Ta$_{8}$Ni$_{3}$C (P422, #89) / MACE-MPA-0 (machine-learned potential) / mean atomic volume: 15 Å3/atom
ordered HgS$_{0.8}$Se$_{0.2}$ (Cm, #8) / SevenNet-0 (machine-learned potential) / bulk modulus B$_{0}$: 46 GPa